Calculated properties

[r²SCAN] GaLaPd₂ [R3̄m]: V/N = 20.7 Å³/atom